{"formula": "FrRbK2OBr2", "sg": "I4mm", "case": "on the lattice of FrRbK2OI2", "xc": "r²SCAN", "mean NN distance [Å]": 2.962, "average nearest-neighbor distance at the 9-coordinate Br site [Å]": 3.797}
{"formula": "Cu8Ag", "sg": "I4/mmm", "case": "+2.4% biaxial strain in the (001) plane, other dimensions held", "xc": "r²SCAN", "mean NN distance [Å]": 2.549, "shortest Ag nearest-neighbour distance [Å]": 2.708, "longest Ag–neighbour distance in the first coordination sphere [Å]": 2.782}
{"formula": "AlB3P2As2", "sg": "P3m1", "case": "+2% biaxial strain in the (0001) plane, other dimensions held", "xc": "r²SCAN", "mean NN distance [Å]": 2.073, "shortest B nearest-neighbour distance [Å]": 1.990, "longest B–neighbour distance in the first coordination sphere [Å]": 2.127}
{"formula": "oxygen difluoride", "sg": "I4_1/amd", "xc": "r2SCAN+D3(BJ)", "remark": "doubtful: two programs disagree under rVV10", "mean NN distance [Å]": 1.402, "a-axis length [Å]": 7.177, "average distance from the F site to its first coordination shell [Å]": 1.402}
{"formula": "V3Zr", "sg": "Fm-3m", "case": "on the lattice of TiV3", "xc": "r²SCAN", "mean NN distance [Å]": 2.637, "average nearest-neighbor distance at the 8-coordinate Zr site [Å]": 2.637}
{"formula": "AgNCO", "sg": "P21/m", "case": "-4.5% uniaxial strain along [100], other dimensions held", "xc": "r2SCAN+D3(BJ)", "mean NN distance [Å]": 1.423, "shortest Ag nearest-neighbour distance [Å]": 2.119, "longest Ag–neighbour distance in the first coordination sphere [Å]": 2.119}
{"formula": "MnSnO3", "sg": "R-3", "case": "on the lattice of MgSnO3", "xc": "HSE", "mean NN distance [Å]": 2.016, "average nearest-neighbor distance at the 6-coordinate Mn site [Å]": 2.168}
{"formula": "magnesium sulphide", "sg": "I-4m2", "case": "on the lattice of MnS", "xc": "GGA-PBEsol", "mean NN distance [Å]": 2.320, "average nearest-neighbor distance at the 4-coordinate Mg site [Å]": 2.320}
{"formula": "AlBN2", "sg": "Pm", "case": "+1.5% biaxial strain in the (100) plane, other dimensions held", "xc": "r2SCAN+rVV10", "mean NN distance [Å]": 1.542, "shortest N nearest-neighbour distance [Å]": 1.375, "longest N–neighbour distance in the first coordination sphere [Å]": 1.633}
{"formula": "AlAg4", "sg": "C2/m", "case": "on the lattice of Ag4In", "xc": "r²SCAN", "mean NN distance [Å]": 2.893, "average nearest-neighbor distance at the 12-coordinate Al site [Å]": 2.940}
{"formula": "Mn2InSbO6", "sg": "R3", "case": "on the lattice of Mg2InSbO6", "xc": "r²SCAN", "mean NN distance [Å]": 1.994, "average nearest-neighbor distance at the 6-coordinate Mn site [Å]": 2.173}
{"formula": "dinickel silicide", "sg": "Fm-3m", "case": "on the lattice of Ir2Si", "xc": "r²SCAN", "mean NN distance [Å]": 2.433, "average nearest-neighbor distance at the 4-coordinate Ni site [Å]": 2.433}
{"formula": "AlCuRu2", "sg": "Pmmm", "case": "on the lattice of Pt2CuAl", "xc": "r²SCAN", "mean NN distance [Å]": 2.633, "average nearest-neighbor distance at the 12-coordinate Ru site [Å]": 2.703}
{"formula": "Zr2NbC", "sg": "Cmcm", "case": "+3% biaxial strain in the (010) plane, other dimensions held", "xc": "GGA-PBEsol", "mean NN distance [Å]": 2.376, "shortest C nearest-neighbour distance [Å]": 2.214, "longest C–neighbour distance in the first coordination sphere [Å]": 2.668}
{"formula": "AlB5P5As", "sg": "Pm", "case": "+2% uniaxial strain along [010], other dimensions held", "xc": "r²SCAN", "mean NN distance [Å]": 2.024, "shortest P nearest-neighbour distance [Å]": 1.969, "longest P–neighbour distance in the first coordination sphere [Å]": 2.270}
{"formula": "C54 titanium disilicide", "sg": "Fddd", "case": "-3.6% biaxial strain in the (001) plane, other dimensions held", "xc": "r²SCAN", "mean NN distance [Å]": 2.503, "shortest Ti nearest-neighbour distance [Å]": 2.520, "longest Ti–neighbour distance in the first coordination sphere [Å]": 2.677}